crystal  symmetry  system  functional  result
CoMoGe2  P21  -  PBEsol  density of states within about 0.2 eV of the Fermi level 0.866 states/eV per atom
ZnPS3  C2/m, no. 12  2D sheet, 2-layer stack  HSE06  electron affinity 3.48 eV